Simulation summary

formula; space group; case; theory; remark; result
wurtzite GaN; -; Ga_i–Ca_Ga pair, ground-state configuration in each charge state; HSE06; not checked against measurements; "lowest eigenvalue of the elastic dipole tensor in charge state 0 (positive for lattice expansion) 26.1 eV; middle principal value of the elastic dipole tensor Pij at q = 0 (positive = expands the crystal) 35.4 eV; largest eigenvalue of the defect force-dipole tensor at charge 0 (positive when the defect expands the lattice) 49.3 eV"
wurtzite AlN; -; Ti_Al–Sc_Al pair, ground-state configuration in each charge state; HSE06; not checked against measurements; "minimum eigenvalue of the elastic dipole tensor P(q = +1), electron chemical potential at the VBM (positive for a defect that expands the host) 11.8 eV; P2 (principal elastic dipole components ordered P1 ≤ P2 ≤ P3, positive = expansive), q = +1, EF = E_VBM 12.4 eV; largest principal elastic dipole component, q = +1, Fermi level referenced to and set at the VBM (positive sign for lattice dilation) 13.6 eV"
alpha-quartz SiO2; P3221; C on Si's site next to interstitial Na, in its lowest form at each charge; HSE06; "the supercell may bias an open shell's anisotropy; not checked against measurements"; "lowest eigenvalue of the elastic dipole tensor in charge state 0 (positive for lattice expansion) -6.0 eV; middle principal value of the elastic dipole tensor Pij at q = 0 (positive = expands the crystal) -0.1 eV; largest eigenvalue of the defect force-dipole tensor at charge 0 (positive when the defect expands the lattice) 9.5 eV"
cubic Y2O3; Ia-3, cubic; v_O–Ge_Y pair, ground-state configuration in each charge state; DD-r2SCAN; not checked against measurements; "minimum eigenvalue of the elastic dipole tensor P(q = +1), electron chemical potential at the VBM (positive for a defect that expands the host) -10.4 eV; P2 (principal elastic dipole components ordered P1 ≤ P2 ≤ P3, positive = expansive), q = +1, EF = E_VBM -6.1 eV; largest principal elastic dipole component, q = +1, Fermi level referenced to and set at the VBM (positive sign for lattice dilation) -3.4 eV"
baddeleyite-type HfO2; -; Cu_i–In_Hf pair, ground-state configuration in each charge state; r²SCAN; not checked against measurements; "lowest eigenvalue of the elastic dipole tensor in charge state 0 (positive for lattice expansion) 7.8 eV; middle principal value of the elastic dipole tensor Pij at q = 0 (positive = expands the crystal) 9.6 eV; largest eigenvalue of the defect force-dipole tensor at charge 0 (positive when the defect expands the lattice) 14.6 eV"
cubic diamond (C); -; Si_C–Al_C pair, ground-state configuration in each charge state; DD-r2SCAN; the pair may not be bound; "lowest eigenvalue of the elastic dipole tensor in charge state 0 (positive for lattice expansion) 29.7 eV; middle principal value of the elastic dipole tensor Pij at q = 0 (positive = expands the crystal) 63.0 eV; largest eigenvalue of the defect force-dipole tensor at charge 0 (positive when the defect expands the lattice) 63.0 eV"
diamond cubic Si; Fd-3m; In on Si's site next to Zn on Si's site, in its lowest form at each charge; HSE06; -; "minimum eigenvalue of the elastic dipole tensor P(q = -1), electron chemical potential at the VBM (positive for a defect that expands the host) -1.6 eV; P2 (principal elastic dipole components ordered P1 ≤ P2 ≤ P3, positive = expansive), q = -1, EF = E_VBM 13.7 eV; largest principal elastic dipole component, q = -1, Fermi level referenced to and set at the VBM (positive sign for lattice dilation) 13.7 eV"
CuAu-type In0.5Ga0.5As; -; S_As–Be_Ga pair, alloy with ordered site occupancies, energetically preferred defect structure taken separately for each charge; DD-r2SCAN; not checked against measurements; "lowest eigenvalue of the elastic dipole tensor in charge state 0 (positive for lattice expansion) -7.5 eV; middle principal value of the elastic dipole tensor Pij at q = 0 (positive = expands the crystal) -7.1 eV; largest eigenvalue of the defect force-dipole tensor at charge 0 (positive when the defect expands the lattice) -6.5 eV"
corundum (Al2O3); -; Si_Al–N_O pair, ground-state configuration in each charge state; DD-r2SCAN; not checked against measurements; "minimum eigenvalue of the elastic dipole tensor P(q = -2), electron chemical potential at the VBM (positive for a defect that expands the host) 5.9 eV; P2 (principal elastic dipole components ordered P1 ≤ P2 ≤ P3, positive = expansive), q = -2, EF = E_VBM 28.2 eV; largest principal elastic dipole component, q = -2, Fermi level referenced to and set at the VBM (positive sign for lattice dilation) 30.4 eV"
hexagonal La2O3; -; Pd_i, ground-state configuration along the migration path; r²SCAN; "a rival form or path lies close; not checked against measurements"; "lowest eigenvalue of the elastic dipole tensor in charge state 0 (positive for lattice expansion) 12.9 eV; middle principal value of the elastic dipole tensor Pij at q = 0 (positive = expands the crystal) 13.8 eV; largest eigenvalue of the defect force-dipole tensor at charge 0 (positive when the defect expands the lattice) 25.5 eV"
wurtzite ZnO; P63mc; Al on Zn's site next to Cu on Zn's site, in its lowest form at each charge; DD-r2SCAN; not checked against measurements; "minimum eigenvalue of the elastic dipole tensor P(q = +1), electron chemical potential at the VBM (positive for a defect that expands the host) -4.0 eV; P2 (principal elastic dipole components ordered P1 ≤ P2 ≤ P3, positive = expansive), q = +1, EF = E_VBM -2.1 eV; largest principal elastic dipole component, q = +1, Fermi level referenced to and set at the VBM (positive sign for lattice dilation) -0.5 eV"
ZnTe; F-43m; vacancy of Te next to interstitial H, in its lowest form at each charge; HSE06; not checked against measurements; "minimum eigenvalue of the elastic dipole tensor P(q = +1), electron chemical potential at the VBM (positive for a defect that expands the host) -5.3 eV; P2 (principal elastic dipole components ordered P1 ≤ P2 ≤ P3, positive = expansive), q = +1, EF = E_VBM 2.6 eV; largest principal elastic dipole component, q = +1, Fermi level referenced to and set at the VBM (positive sign for lattice dilation) 3.3 eV"
zinc-blende GaP; -; Te_P–Cd_Ga pair, ground-state configuration in each charge state; DD-r2SCAN; not checked against measurements; "lowest eigenvalue of the elastic dipole tensor in charge state 0 (positive for lattice expansion) 11.6 eV; middle principal value of the elastic dipole tensor Pij at q = 0 (positive = expands the crystal) 14.0 eV; largest eigenvalue of the defect force-dipole tensor at charge 0 (positive when the defect expands the lattice) 14.0 eV"
ordered Hf0.5Zr0.5O2; Pc, monoclinic; v_O–Ta_Hf pair, alloy with ordered site occupancies, energetically preferred defect structure taken separately for each charge; HSE06; "the supercell may bias an open shell's anisotropy; not checked against measurements"; "lowest eigenvalue of the elastic dipole tensor in charge state 0 (positive for lattice expansion) -7.5 eV; middle principal value of the elastic dipole tensor Pij at q = 0 (positive = expands the crystal) -4.6 eV; largest eigenvalue of the defect force-dipole tensor at charge 0 (positive when the defect expands the lattice) -3.3 eV"
monoclinic ZrO2; -; Nb_Zr–Cl_O pair, ground-state configuration in each charge state; HSE06; "the supercell may bias an open shell's anisotropy; not checked against measurements"; "minimum eigenvalue of the elastic dipole tensor P(q = -1), electron chemical potential at the VBM (positive for a defect that expands the host) -0.3 eV; P2 (principal elastic dipole components ordered P1 ≤ P2 ≤ P3, positive = expansive), q = -1, EF = E_VBM 8.0 eV; largest principal elastic dipole component, q = -1, Fermi level referenced to and set at the VBM (positive sign for lattice dilation) 17.1 eV"
diamond-cubic Ge; Fd-3m, cubic; Li_i–Ga_Ge pair, ground-state configuration in each charge state; HSE06; -; "lowest eigenvalue of the elastic dipole tensor in charge state 0 (positive for lattice expansion) 3.2 eV; middle principal value of the elastic dipole tensor Pij at q = 0 (positive = expands the crystal) 3.2 eV; largest eigenvalue of the defect force-dipole tensor at charge 0 (positive when the defect expands the lattice) 3.8 eV"
β-Ga2O3; C2/m; Ca on Ga's site next to Mg on Ga's site, in its lowest form at each charge; DD-r2SCAN; not checked against measurements; "lowest eigenvalue of the elastic dipole tensor in charge state 0 (positive for lattice expansion) 6.9 eV; middle principal value of the elastic dipole tensor Pij at q = 0 (positive = expands the crystal) 22.3 eV; largest eigenvalue of the defect force-dipole tensor at charge 0 (positive when the defect expands the lattice) 26.5 eV"
cubic BN; -; C_B–Be_B pair, ground-state configuration in each charge state; HSE06; "the pair may not be bound; not checked against measurements"; "minimum eigenvalue of the elastic dipole tensor P(q = -2), electron chemical potential at the VBM (positive for a defect that expands the host) 6.6 eV; P2 (principal elastic dipole components ordered P1 ≤ P2 ≤ P3, positive = expansive), q = -2, EF = E_VBM 14.3 eV; largest principal elastic dipole component, q = -2, Fermi level referenced to and set at the VBM (positive sign for lattice dilation) 28.4 eV"
tetragonal rutile SnO2; -; Sb_Sn–Al_Sn pair, ground-state configuration in each charge state; HSE06; "the supercell may bias an open shell's anisotropy; not checked against measurements"; "minimum eigenvalue of the elastic dipole tensor P(q = +1), electron chemical potential at the VBM (positive for a defect that expands the host) -19.9 eV; P2 (principal elastic dipole components ordered P1 ≤ P2 ≤ P3, positive = expansive), q = +1, EF = E_VBM -16.0 eV; largest principal elastic dipole component, q = +1, Fermi level referenced to and set at the VBM (positive sign for lattice dilation) -3.6 eV"
cubic Sc2O3; Ia-3, cubic; As_i, ground-state configuration along the migration path; HSE06; not checked against measurements; "minimum eigenvalue of the elastic dipole tensor P(q = -1), electron chemical potential at the VBM (positive for a defect that expands the host) 16.9 eV; P2 (principal elastic dipole components ordered P1 ≤ P2 ≤ P3, positive = expansive), q = -1, EF = E_VBM 20.2 eV; largest principal elastic dipole component, q = -1, Fermi level referenced to and set at the VBM (positive sign for lattice dilation) 33.7 eV"
HfSiO4; I41/amd; La on Hf's site next to Si on Hf's site, in its lowest form at each charge; HSE06; not checked against measurements; "minimum eigenvalue of the elastic dipole tensor P(q = -1), electron chemical potential at the VBM (positive for a defect that expands the host) 0.0 eV; P2 (principal elastic dipole components ordered P1 ≤ P2 ≤ P3, positive = expansive), q = -1, EF = E_VBM 13.9 eV; largest principal elastic dipole component, q = -1, Fermi level referenced to and set at the VBM (positive sign for lattice dilation) 24.7 eV"
bixbyite In2O3; Ia-3; Mo on In's site next to interstitial F, in its lowest form at each charge; r²SCAN; "the supercell may bias an open shell's anisotropy; not checked against measurements"; "minimum eigenvalue of the elastic dipole tensor P(q = +1), electron chemical potential at the VBM (positive for a defect that expands the host) -0.9 eV; P2 (principal elastic dipole components ordered P1 ≤ P2 ≤ P3, positive = expansive), q = +1, EF = E_VBM 1.2 eV; largest principal elastic dipole component, q = +1, Fermi level referenced to and set at the VBM (positive sign for lattice dilation) 4.7 eV"
4H-SiC; -; Sc_Si–O_C pair, ground-state configuration in each charge state; HSE06; not checked against measurements; "minimum eigenvalue of the elastic dipole tensor P(q = -1), electron chemical potential at the VBM (positive for a defect that expands the host) 7.6 eV; P2 (principal elastic dipole components ordered P1 ≤ P2 ≤ P3, positive = expansive), q = -1, EF = E_VBM 9.8 eV; largest principal elastic dipole component, q = -1, Fermi level referenced to and set at the VBM (positive sign for lattice dilation) 30.8 eV"
alpha-quartz GeO2; -; Cl_i, ground-state configuration along the migration path; PBEsol; not checked against measurements; "minimum eigenvalue of the elastic dipole tensor P(q = +1), electron chemical potential at the VBM (positive for a defect that expands the host) 3.1 eV; P2 (principal elastic dipole components ordered P1 ≤ P2 ≤ P3, positive = expansive), q = +1, EF = E_VBM 3.5 eV; largest principal elastic dipole component, q = +1, Fermi level referenced to and set at the VBM (positive sign for lattice dilation) 5.9 eV"